Calculated properties

At the DFT (r2SCAN) level, Ga5Ru6Cr (space group Immm) shows a largest atomic moment of 2.54 μB, a magnetisation of 0.06 T, a size of the spin polarisation at Fermi level of 39 % and a lead of parallel spins over the best other order of 19.5 meV per magnetic atom.